DFT results

At the BEEF-vdW on rev-vdW-DF2 geometries level, an ordered monolayer of the carboxylic acid C13H10O2 (R-COOH → RCOO* + ½ H2, R = biphenyl-4-yl) on bare Ni(111) surface (3.21 molecules per nm², 1 per cell) (remark: not checked against measurements; uncertain by about 0.2 μB) shows a coating-induced spin moment change of the ferromagnetic slab of 0.1 μB per molecule.
At the optB88-vdW on rev-vdW-DF2 geometries level, an ordered monolayer of the phosphonic acid C12H11O3P (R-PO(OH)2 → RPO3H* + ½ H2, R = biphenyl-4-yl) on bare Co(0001) (3.17 molecules per nm², 1 per cell) (remark: not checked against measurements; uncertain by about 0.2 μB) shows a coating-induced spin moment change of the ferromagnetic slab of 0.1 μB per molecule.